SrCoGe3 (Cmmm) was studied in r²SCAN, where its atomic volume equals 20 Å3/atom. Within r²SCAN, monoclinic V2Ni3Ir4 (C2/m) is found to have an atomic volume of 13 Å3/atom. Within r²SCAN, rhombohedral Ra2AcRuO6 (R-3) is found to have an atomic volume of 17 Å3/atom. cubic Nb6MoIn (Pm-3) was studied in r²SCAN, where its atomic volume equals 18 Å3/atom. Within r2SCAN+rVV10, Eu2CuTe4 (P-4m2) is found to have an atomic volume of 28 Å3/atom. Within r²SCAN, orthorhombic Pd3Cd2In (Cmmm) is found to have an atomic volume of 17 Å3/atom. Within r²SCAN, orthorhombic CaCuScSe3 (Cmcm) is found to have an atomic volume of 22 Å3/atom. Within r2SCAN+U, triclinic Mn2FeGaO6 (P1) is found to have an atomic volume of 10 Å3/atom. tetragonal Y3Ru2In (P4/mmm) was studied in r²SCAN, where its atomic volume equals 22 Å3/atom. Within r2SCAN+rVV10, Na3ErBi2Se6 (C2/m) is found to have an atomic volume of 26 Å3/atom. tetragonal Ru4AlSi3 (I4/mmm) was studied in r²SCAN, where its atomic volume equals 12 Å3/atom. orthorhombic Mg2AlTaN4 (Pmn21) was studied in r²SCAN, where its atomic volume equals 12 Å3/atom. Within r²SCAN, monoclinic K3In2RhO6 (C2/m) is found to have an atomic volume of 14 Å3/atom. Within r2SCAN+rVV10, trigonal Cs2RbAs2Cl9 (P-3m1) is found to have an atomic volume of 29 Å3/atom. rhombohedral K2BaHgCl6 (R3) was studied in r2SCAN+rVV10, where its atomic volume equals 32 Å3/atom. Within r2SCAN+rVV10, triclinic CuIBr3 (P-1) is found to have an atomic volume of 32 Å3/atom.